Simulation summary

crystal; space group; theory; result
tetragonal Ir₃Ni₄; I4/mmm; r2SCAN; sizes of spin moments (with spin-orbit coupling, Ni) 0.81 μB
tetragonal MnPt₇Ge₂Bi₂; I4/mmm; r2SCAN; sizes of spin moments (with spin-orbit coupling, Mn) 4.04 μB
rhombohedral IrAgF₆; R-3; r2SCAN; sizes of spin moments (with spin-orbit coupling, Ir) 0.68 μB
triclinic CuTlKBr₆; P1; r2SCAN+rVV10; sizes of spin moments (with spin-orbit coupling, Cu) 0.50 μB
C15H11I2MnN3; C2/c; r2SCAN+rVV10; sizes of spin moments (with spin-orbit coupling, Mn) 4.08 μB
BiMn(BO3)2; P-1; r2SCAN+U; sizes of spin moments (with spin-orbit coupling, Mn) 3.41 μB
monoclinic UNi₂K₂S₄; C2/m; r2SCAN; "sizes of spin moments (with spin-orbit coupling, Ni) 0.76 μB; sizes of spin moments (with spin-orbit coupling, U) 1.50 μB; net spin moment (with spin-orbit coupling) 0.09 μB per formula unit"
Na4Ni3Sb2O10; C2/m; r2SCAN+U; sizes of spin moments (with spin-orbit coupling, Ni) 1.68 μB